| Formula | Symmetry | Functional | Remark | Mixing energy relative to SnGe₃S₂Se₂ and SnGe₃S₂Te₂ in the R3m structure [meV per atom] |
|---|---|---|---|---|
| ordered Sn₀.₂₅Ge₀.₇₅S₀.₅Te₀.₁₂₅Se₀.₃₇₅ | Cm | PBEsol | - | 5.102 |
| Sn2Ge6S4Te3Se | Cm | r2SCAN | doubtful: it includes the strain energy of another functional's geometry | 1.162 |
| SnGe3S2TeSe | Cm | LDA | doubtful: it includes the strain energy of another functional's geometry | 6.990 |